Relaxed structures from a DFT study of O on As's site at the B core of the 30° Shockley partial in BAs (F-43m)

They can include metastable forms and reference structures, such as a clean host or a free molecule. Learned potentials proposed many of the starting structures, and made any amorphous part.

The defect in the perfect supercell (As287B288O, charge +1), relaxed in r2SCAN:
576
Lattice="17.5808 -16.5754 0 17.5808 16.5754 0 0 0 13.5337" pbc="T T T"
B 15.626 -11.056 -0.001
As 9.769 -8.98 0
As 15.628 -8.982 -0.001
B 11.722 -8.289 0
B 17.582 -8.29 0
B 23.448 -8.281 -0.001
As 11.722 -6.216 0
As 17.582 -6.217 0.001
As 23.447 -6.211 -0.001
B 7.814 -5.526 -0.001
B 13.675 -5.525 0
B 19.536 -5.526 0.002
B 25.406 -5.517 0.005
As 13.675 -3.453 0
As 19.536 -3.454 0.003
As 25.361 -3.454 0.022
B 9.767 -2.762 -0.001
B 15.629 -2.762 0.001
B 21.491 -2.761 0.006
As 15.627 -0.689 0
As 21.486 -0.69 0.007
As 27.338 -0.659 0.021
B 11.72 0.003 -0.001
B 17.581 0.001 0.002
B 23.438 0.002 0.01
B 29.298 -0.014 0.005
As 17.581 2.072 0
As 23.44 2.073 0.006
As 29.299 2.064 -0.001
B 19.534 2.763 0.002
B 25.394 2.758 0.006
B 31.251 2.752 -0.001
As 19.535 4.834 -0.001
As 25.396 4.832 0.003
B 21.488 5.524 0.001
B 27.349 5.522 0.001
B 23.442 8.286 0
B 27.154 -2.625 0.339
B 16.602 -13.816 1.689
As 16.604 -11.743 1.69
As 22.465 -11.74 1.69
B 12.699 -11.054 1.691
B 18.558 -11.052 1.69
As 12.699 -8.981 1.691
As 18.559 -8.979 1.691
As 24.419 -8.975 1.69
B 8.792 -8.29 1.692
B 14.652 -8.29 1.691
B 20.514 -8.288 1.691
B 26.372 -8.282 1.687
As 8.792 -6.216 1.691
As 14.652 -6.217 1.692
As 20.512 -6.216 1.693
As 26.37 -6.211 1.694
B 10.745 -5.526 1.691
B 16.606 -5.525 1.693
B 22.468 -5.524 1.695
B 28.315 -5.517 1.679
As 4.881 -3.454 1.687
As 10.745 -3.453 1.691
As 16.606 -3.453 1.693
As 22.452 -3.454 1.705
As 28.326 -3.454 1.734
B 6.836 -2.762 1.689
B 12.699 -2.761 1.692
B 18.56 -2.762 1.696
B 30.267 -2.756 1.679
B 24.395 -2.743 1.745
As 0.968 -0.693 1.684
As 6.836 -0.689 1.689
As 12.697 -0.689 1.691
As 18.557 -0.69 1.695
As 24.402 -0.68 1.712
As 30.274 -0.691 1.694
B 2.925 -0.002 1.687
B 8.79 0.003 1.689
B 14.651 0.003 1.691
B 20.51 0.001 1.699
B 26.346 0.014 1.744
B 32.227 -0.003 1.687
As 2.927 2.071 1.688
As 8.79 2.077 1.688
As 14.65 2.075 1.689
As 20.51 2.072 1.695
As 26.369 2.083 1.704
As 32.229 2.069 1.69
B 4.882 2.763 1.689
B 10.743 2.77 1.687
B 16.604 2.764 1.691
B 22.464 2.763 1.698
B 28.325 2.758 1.695
As 10.743 4.845 1.684
As 16.605 4.835 1.687
As 22.465 4.834 1.694
As 28.326 4.832 1.693
B 6.838 5.529 1.689
B 12.691 5.547 1.674
B 18.558 5.525 1.69
B 24.419 5.522 1.695
As 12.689 7.632 1.665
As 18.558 7.597 1.686
As 24.419 7.595 1.692
B 14.65 8.293 1.68
B 20.512 8.287 1.689
As 14.651 10.36 1.679
As 20.511 10.359 1.686
B 16.6 11.05 1.68
B 22.465 11.049 1.689
As 16.569 13.118 1.665
B 18.536 13.812 1.674
As 17.58 -14.505 3.381
B 19.534 -13.814 3.381
As 13.675 -11.742 3.384
As 19.534 -11.742 3.382
B 15.629 -11.052 3.383
B 21.488 -11.05 3.382
As 9.769 -8.98 3.384
As 15.629 -8.979 3.383
As 21.488 -8.978 3.383
B 11.723 -8.29 3.384
B 17.583 -8.288 3.383
B 23.442 -8.287 3.383
As 11.722 -6.216 3.383
As 17.583 -6.216 3.385
As 23.44 -6.216 3.387
B 7.814 -5.526 3.382
B 13.676 -5.525 3.384
B 19.537 -5.525 3.386
B 25.392 -5.525 3.389
As 7.812 -3.453 3.381
As 13.676 -3.453 3.384
As 19.534 -3.454 3.39
As 25.385 -3.454 3.413
As 31.252 -3.456 3.367
B 3.899 -2.763 3.375
B 9.767 -2.762 3.382
B 15.631 -2.761 3.386
B 21.485 -2.759 3.401
B 27.323 -2.745 3.437
As 3.903 -0.691 3.378
As 9.766 -0.689 3.381
As 15.628 -0.689 3.384
As 21.483 -0.689 3.395
As 27.346 -0.682 3.412
As 33.206 -0.692 3.378
B 5.858 0 3.38
B 11.72 0.003 3.381
B 17.582 0.001 3.387
B 23.432 0.006 3.406
B 29.301 0.002 3.389
As 5.859 2.073 3.381
As 11.719 2.077 3.379
As 17.581 2.072 3.384
As 23.438 2.076 3.394
As 29.302 2.072 3.387
B 7.813 2.765 3.381
B 13.671 2.771 3.376
B 19.535 2.762 3.387
B 25.391 2.763 3.401
B 31.256 2.761 3.383
As 7.814 4.837 3.381
As 13.671 4.846 3.371
As 19.535 4.834 3.383
As 25.396 4.835 3.389
B 9.766 5.529 3.378
B 15.627 5.527 3.376
B 21.489 5.524 3.386
B 27.35 5.522 3.386
As 9.767 7.601 3.378
As 15.627 7.597 3.372
As 21.489 7.596 3.382
B 11.718 8.294 3.369
B 17.58 8.288 3.375
B 23.443 8.284 3.384
As 11.722 10.363 3.367
As 17.581 10.36 3.372
As 23.442 10.358 3.382
B 13.675 11.05 3.368
B 19.533 11.05 3.376
As 19.523 13.121 3.37
B 15.621 13.812 3.369
B 17.578 16.574 3.378
B 16.605 -13.814 5.073
As 16.605 -11.742 5.074
As 22.464 -11.741 5.074
B 12.699 -11.052 5.076
B 18.559 -11.051 5.074
As 12.699 -8.979 5.076
As 18.559 -8.979 5.075
As 24.419 -8.978 5.074
B 8.792 -8.29 5.076
B 14.653 -8.289 5.076
B 20.513 -8.288 5.076
As 8.791 -6.217 5.075
As 14.653 -6.216 5.076
As 20.512 -6.216 5.079
As 26.373 -6.217 5.075
B 10.745 -5.526 5.075
B 16.607 -5.525 5.077
B 22.466 -5.525 5.081
B 28.326 -5.527 5.062
As 4.878 -3.454 5.07
As 10.744 -3.453 5.074
As 16.608 -3.453 5.08
As 22.465 -3.454 5.091
As 28.332 -3.458 5.097
B 6.833 -2.763 5.072
B 12.698 -2.761 5.075
B 18.565 -2.761 5.085
B 24.414 -2.76 5.105
B 30.281 -2.763 5.061
As 0.975 -0.692 5.07
As 6.834 -0.69 5.072
As 12.696 -0.688 5.074
As 18.558 -0.69 5.081
As 24.417 -0.69 5.092
As 30.28 -0.692 5.075
B 2.928 -0.001 5.071
B 8.789 0.001 5.073
B 14.65 0.004 5.074
B 20.512 0 5.087
B 26.368 0.002 5.104
B 32.232 -0.001 5.071
As 2.929 2.071 5.073
As 8.789 2.074 5.073
As 14.648 2.078 5.071
As 20.511 2.072 5.082
As 26.373 2.072 5.09
As 32.233 2.071 5.074
B 4.883 2.763 5.073
B 10.743 2.765 5.072
B 16.604 2.764 5.074
B 22.465 2.762 5.087
B 28.326 2.761 5.081
As 10.743 4.837 5.07
As 16.604 4.835 5.07
As 22.465 4.833 5.08
As 28.326 4.833 5.078
B 6.837 5.526 5.073
B 12.697 5.528 5.066
B 18.557 5.525 5.073
B 24.42 5.518 5.084
As 12.699 7.597 5.06
As 18.558 7.597 5.069
As 24.42 7.593 5.078
B 8.791 8.288 5.071
B 14.653 8.286 5.063
B 20.511 8.287 5.072
As 14.656 10.356 5.058
As 20.512 10.359 5.069
B 16.607 11.049 5.063
B 22.464 11.049 5.072
As 16.605 13.12 5.06
B 18.556 13.812 5.065
As 31.268 -3.459 6.74
As 11.731 10.35 6.74
B 13.682 11.045 6.747
As 17.581 -14.505 6.765
B 19.534 -13.813 6.765
As 13.676 -11.743 6.768
As 19.535 -11.741 6.766
B 15.629 -11.052 6.767
B 21.489 -11.05 6.766
As 9.768 -8.981 6.768
As 15.63 -8.979 6.767
As 21.489 -8.978 6.767
B 11.722 -8.29 6.768
B 17.583 -8.288 6.768
B 23.443 -8.287 6.767
As 11.722 -6.217 6.767
As 17.583 -6.215 6.769
As 23.444 -6.216 6.77
B 7.814 -5.526 6.766
B 13.675 -5.525 6.768
B 19.538 -5.525 6.771
B 25.398 -5.526 6.77
As 7.811 -3.453 6.765
As 13.675 -3.453 6.767
As 19.545 -3.454 6.78
As 25.406 -3.457 6.788
B 3.903 -2.763 6.763
B 9.766 -2.762 6.766
B 15.629 -2.761 6.769
B 21.507 -2.762 6.789
B 27.35 -2.764 6.794
As 3.904 -0.691 6.764
As 9.766 -0.689 6.765
As 15.627 -0.688 6.768
As 21.494 -0.692 6.78
As 27.355 -0.7 6.788
As 33.21 -0.693 6.761
B -0.001 -0.001 6.762
B 5.858 0 6.765
B 11.719 0.003 6.766
B 17.581 0.001 6.771
B 23.448 -0.005 6.787
B 29.305 -0.003 6.77
As 5.859 2.072 6.765
As 11.719 2.076 6.765
As 17.58 2.073 6.767
As 23.445 2.067 6.779
As 29.304 2.069 6.77
B 25.401 2.745 6.789
B 7.813 2.764 6.765
B 13.672 2.767 6.764
B 19.534 2.763 6.771
B 31.256 2.76 6.767
As 7.814 4.836 6.764
As 13.673 4.84 6.761
As 19.534 4.835 6.766
As 25.4 4.824 6.779
B 9.767 5.527 6.763
B 15.628 5.524 6.761
B 21.488 5.525 6.769
B 27.35 5.521 6.771
As 9.769 7.597 6.761
As 15.63 7.594 6.755
As 21.488 7.597 6.765
B 11.724 8.284 6.752
B 17.582 8.287 6.759
B 23.442 8.286 6.768
As 17.586 10.358 6.755
As 23.441 10.359 6.765
B 19.536 11.049 6.76
As 19.53 13.121 6.761
B 15.633 13.811 6.751
B 28.34 -5.539 8.423
B 30.297 -2.773 8.423
As 12.699 7.607 8.45
B 14.656 8.283 8.445
As 14.666 10.349 8.433
B 16.611 11.047 8.445
As 16.596 13.117 8.449
B 16.604 -13.815 8.457
As 16.605 -11.743 8.458
As 22.465 -11.74 8.458
B 12.698 -11.055 8.46
B 18.559 -11.051 8.458
As 12.698 -8.981 8.46
As 18.56 -8.979 8.459
As 24.421 -8.976 8.457
B 8.791 -8.289 8.459
B 14.652 -8.29 8.459
B 20.515 -8.287 8.46
As 8.791 -6.216 8.458
As 14.652 -6.217 8.459
As 20.515 -6.215 8.462
As 26.38 -6.216 8.454
B 10.745 -5.526 8.458
B 16.606 -5.525 8.46
B 22.472 -5.525 8.464
As 4.881 -3.454 8.456
As 10.743 -3.453 8.458
As 16.606 -3.453 8.461
As 22.499 -3.457 8.487
As 28.362 -3.479 8.462
B 6.835 -2.762 8.457
B 12.697 -2.761 8.459
B 18.561 -2.762 8.465
B 24.477 -2.764 8.502
As 0.972 -0.693 8.456
As 6.836 -0.689 8.457
As 12.696 -0.689 8.458
As 18.559 -0.69 8.463
As 24.433 -0.701 8.48
As 30.282 -0.699 8.454
B 26.393 -0.056 8.502
B 2.927 -0.001 8.457
B 8.789 0.002 8.457
B 14.65 0.003 8.459
B 20.513 0 8.466
B 32.231 -0.004 8.454
As 26.386 2.04 8.486
As 2.928 2.071 8.457
As 8.79 2.075 8.457
As 14.649 2.076 8.457
As 20.511 2.072 8.463
As 32.232 2.068 8.457
B 4.883 2.763 8.457
B 10.743 2.767 8.457
B 16.603 2.764 8.458
B 22.465 2.761 8.466
B 28.328 2.756 8.464
As 10.744 4.841 8.456
As 16.604 4.835 8.455
As 22.465 4.833 8.461
As 28.326 4.829 8.461
B 6.838 5.527 8.457
B 12.696 5.533 8.455
B 18.558 5.525 8.457
B 24.419 5.521 8.464
As 18.558 7.597 8.454
As 24.419 7.595 8.46
B 8.794 8.29 8.454
B 20.512 8.287 8.456
As 20.512 10.359 8.454
B 22.465 11.05 8.456
B 18.551 13.811 8.455
As 17.576 -14.509 10.149
B 19.532 -13.815 10.149
As 19.534 -11.743 10.15
B 21.489 -11.049 10.15
B 23.446 -8.283 10.149
B 7.814 -5.526 10.149
B 25.396 -5.526 10.15
As 7.813 -3.453 10.149
As 31.238 -3.479 10.115
B 3.903 -2.763 10.148
B 9.767 -2.762 10.149
As 3.905 -0.69 10.148
As 9.766 -0.689 10.149
As 33.197 -0.702 10.146
B 5.859 0.002 10.149
B 11.72 0.003 10.149
B 29.303 -0.001 10.149
As 5.861 2.075 10.149
As 11.72 2.076 10.148
B 7.814 2.768 10.149
B 13.673 2.768 10.149
B 31.252 2.755 10.149
As 7.817 4.842 10.149
As 13.673 4.841 10.146
As 19.535 4.834 10.149
B 9.769 5.536 10.149
B 15.628 5.526 10.146
As 9.774 7.612 10.146
As 15.629 7.597 10.141
As 21.489 7.596 10.149
B 11.72 8.305 10.147
B 17.582 8.287 10.145
As 11.74 10.385 10.114
As 17.582 10.358 10.141
As 23.442 10.359 10.149
B 13.694 11.037 10.114
B 19.534 11.05 10.145
As 19.529 13.121 10.146
B 15.612 13.808 10.146
B 17.573 16.57 10.149
As 13.675 -11.746 10.151
B 15.627 -11.054 10.15
As 9.768 -8.98 10.151
As 15.628 -8.981 10.151
As 21.492 -8.977 10.151
B 11.722 -8.29 10.151
B 17.582 -8.289 10.151
As 11.721 -6.217 10.15
As 17.583 -6.216 10.152
As 23.446 -6.215 10.152
B 13.675 -5.525 10.151
B 19.537 -5.525 10.153
As 13.674 -3.453 10.15
As 19.54 -3.454 10.155
As 25.489 -3.475 10.218
B 15.628 -2.761 10.152
B 21.497 -2.762 10.16
As 27.4 -0.772 10.218
As 15.627 -0.689 10.151
As 21.49 -0.691 10.158
B 17.581 0.001 10.153
B 23.444 -0.002 10.16
As 17.58 2.073 10.15
As 23.443 2.069 10.157
As 29.303 2.067 10.151
B 19.534 2.763 10.152
B 25.397 2.753 10.159
As 25.398 4.829 10.154
B 21.488 5.524 10.152
B 27.349 5.521 10.152
B 23.442 8.286 10.15
B 27.571 -2.92 10.312
O 28.532 -3.598 11.482
B 28.391 -5.242 11.726
B 30.029 -2.92 11.724
B 16.59 -13.834 11.84
As 16.596 -11.754 11.841
As 22.472 -11.729 11.84
B 12.698 -11.054 11.842
B 18.554 -11.058 11.841
As 12.698 -8.981 11.842
As 18.556 -8.983 11.842
As 24.44 -8.943 11.839
B 8.792 -8.289 11.842
B 14.652 -8.29 11.842
B 20.512 -8.289 11.842
B 26.411 -8.231 11.837
As 8.791 -6.216 11.841
As 14.652 -6.217 11.842
As 20.513 -6.217 11.844
As 26.422 -6.114 11.828
B 10.745 -5.526 11.842
B 16.606 -5.525 11.843
B 22.469 -5.525 11.843
As 4.881 -3.454 11.839
As 10.744 -3.453 11.841
As 16.606 -3.453 11.843
As 22.472 -3.455 11.848
B 6.836 -2.762 11.84
B 12.698 -2.762 11.842
B 18.561 -2.762 11.845
As 30.2 -0.773 11.828
As 0.972 -0.692 11.838
As 6.836 -0.689 11.84
As 12.697 -0.689 11.841
As 18.558 -0.69 11.845
B 32.191 -0.057 11.837
B 2.928 0.001 11.839
B 8.79 0.003 11.841
B 14.65 0.003 11.842
B 20.511 0.001 11.847
As 32.206 2.039 11.839
As 2.931 2.075 11.84
As 8.791 2.076 11.84
As 14.65 2.076 11.84
As 20.511 2.072 11.845
As 26.375 2.065 11.848
B 4.887 2.77 11.84
B 10.743 2.768 11.84
B 16.604 2.764 11.841
B 22.464 2.762 11.847
B 28.326 2.757 11.843
As 10.744 4.842 11.838
As 16.604 4.835 11.838
As 22.465 4.834 11.844
As 28.326 4.831 11.844
B 6.851 5.547 11.84
B 12.695 5.536 11.837
B 18.558 5.525 11.84
B 24.419 5.521 11.844
As 12.696 7.613 11.83
As 18.559 7.597 11.837
As 24.419 7.595 11.842
B 14.652 8.291 11.832
B 20.512 8.287 11.84
As 14.652 10.36 11.826
As 20.511 10.359 11.838
B 16.603 11.049 11.832
B 22.465 11.05 11.84
As 16.59 13.119 11.83
B 18.548 13.812 11.837
B 24.429 -2.756 11.854
As 24.417 -0.691 11.853
B 26.369 -0.014 11.853
As 17.574 -14.51 13.53
B 19.531 -13.815 13.531
As 13.673 -11.747 13.532
As 19.534 -11.742 13.532
B 21.49 -11.048 13.532
As 21.492 -8.976 13.532
As 7.813 -3.453 13.532
As 31.154 -3.475 13.477
B 3.903 -2.762 13.53
As 3.905 -0.69 13.53
As 9.767 -0.689 13.532
As 33.189 -0.702 13.524
B 5.859 0.002 13.531
B 35.149 -0.007 13.526
As 5.861 2.076 13.531
As 11.72 2.076 13.531
B 7.815 2.769 13.531
B 13.673 2.768 13.531
As 7.817 4.845 13.53
As 13.673 4.842 13.527
B 9.769 5.54 13.527
B 15.627 5.527 13.529
As 9.771 7.62 13.524
As 15.628 7.599 13.525
As 21.489 7.596 13.532
B 11.703 8.345 13.492
B 17.581 8.288 13.527
As 17.58 10.359 13.525
As 23.442 10.358 13.532
As 11.708 10.462 13.478
B 13.676 11.05 13.525
B 19.533 11.05 13.528
As 19.528 13.121 13.526
B 15.568 13.81 13.492
